{"formula": "AlVO4", "sg": "#12", "xc": "PET-MAD-S 1.6 (machine-learned potential)", "compression modulus [GPa]": 162}